Calculated properties

| Compound | Case | Theory | Remark | Mean phonon scattering rate at 2 THz due solely to defect-induced IFC changes [ns⁻¹] | Mean phonon scattering rate at 3 THz due solely to defect-induced IFC changes [ns⁻¹] | Mean phonon scattering rate at 4 THz due solely to defect-induced IFC changes [ns⁻¹] | Mean phonon scattering rate at 6 THz due solely to defect-induced IFC changes [ns⁻¹] | Mean phonon scattering rate at 8 THz due solely to defect-induced IFC changes [ns⁻¹] | Mean phonon scattering rate at 12 THz due solely to defect-induced IFC changes [ns⁻¹] |
|---|---|---|---|---|---|---|---|---|---|
| 4H-silicon carbide | Pb_Si, 4H phase, 1×10²⁰ cm⁻³ neutral defects on Si h sites | HSE06 (partly with r2SCAN force constants) + T-matrix and Boltzmann transport | the same calculation in r2SCAN missed its lab check; from a small supercell, whose images affect the defect strongly | 0.031 | 0.20 | 0.84 | 11 | 89 | 34 |